DFT results

We ran DFT-PBEsol on Ni5Ge3 (nickel germanide) (space group C2/c, monoclinic) (+2% axial strain in the [001] direction) and found that its mean density of states in a window of roughly ±0.4 eV centred on E_F is 0.530 states/eV per atom, its ΔE vs. the undeformed cell is 2.482 meV per atom and its stress along the uniaxial loading direction (positive for tension) is 3.304 GPa.

We ran DFT-PBE on HfAlC2 (space group P4/mmm) and found that its cell volume per atom is 11.5 Å³/atom.

When intermetallic FeCo2Ni4Cu (space group Pmm2, orthorhombic) is calculated with DFT-r2SCAN, the mean density of states in a window of roughly ±0.2 eV centred on E_F is 0.588 states/eV per atom, the spin polarization near E_F is -52.15 % and the maximum atom-resolved spin moment is 3.002 μ_B.

We ran DFT-PBE on GeSiO4 (space group P-421m, tetragonal) and found that its lowest optical phonon frequency at Γ (imaginary shown as negative) is 189.7 cm⁻¹, its direction-averaged optical dielectric constant is 3.944, its n_∞ (orientational average) is 1.986 and its refractive index difference n_e − n_o is 0.070.

We ran Stillinger-Weber (force field) on HgCdSeTe (space group P3m1, trigonal) and found that its bulk modulus B is 47 GPa.

We ran DFT (LDA) on TiSnSi2O8 (space group C2, monoclinic) (at the lattice parameters of SnSi2GeO8) and found that its electron band mass is 0.77 m_0.

When an isolated sheet of CaCl2 (calcium chloride) is calculated with DFT-HSE06, the ionization potential is 9.14 eV.

We ran MACE-MPA-0 (machine-learned potential) on Hf3Zr2N5 (hafnium zirconium nitride) (space group R-3m, rhombohedral) and found that its stiffness matrix element C44 is 151.5 GPa, its Poisson's ratio ν_H in the Hill approximation is 0.287, its longitudinal sound speed in the polycrystalline material is 6.306 km/s, its shear sound speed (polycrystalline) is 3.444 km/s and its Debye temperature Θ_D from the average sound velocity is 500.9 K.